First-principles data

With r2SCAN+rVV10, we obtain for one Al atom on free-standing monolayer 1T-ZrS2 with two S vacancies, one in each face and as close as they can be (at the transition state for passing through) (remark: the spin state depends on the k-mesh) a Hirshfeld-partitioned spin magnetization on Al of 0.33 μ_B and a total spin magnetic moment of 3 μ_B.